| crystal | space group | system | functional | remark | result |
|---|---|---|---|---|---|
| Mg2CdZn3O6 | Cm | - | DFT (PBEsol) | doubtful: two programs disagree under PBEsol | direction-averaged hole mass m_h (harmonic mean) 0.691 m_0 |
| PbTi₂SnO₆ | #123 | at p = 6 GPa | r2SCAN meta-GGA | - | ΔV/V_0 -2.882 % |
| LaFe₃Si₂ | #191 | ε_biax = -1.2% in the (0001) plane | DFT (PBE) | - | density of states within about 0.4 eV of the Fermi energy 0.888 states/eV per atom; max. atomic spin moment m_s 1.584 Bohr magnetons; average in-plane stress (tensile positive) -2.790 GPa |
| SnSi₂O₆ | #21 | - | DFT (PBEsol) | - | average volume per atom 16 Å³ per atom |